Simulation summary

Q: What does PBEsol on HSE06 geometries give for the nitrogen self-interstitial adjacent to the nitrogen self-interstitial in w-AlN (charge -1, spin 1/2, about C1 symmetry, nucleus: Al with 4 N at 1.82 to 1.90 Å, 4.18 Å from the atom with the most spin) (remark: the isotropic part lacks core polarization)?
A: The isotropic ²⁷Al hyperfine coupling a is 8.11 MHz and the axial ²⁷Al hyperfine coupling b (A∥ = a + 2b) is 1.75 MHz.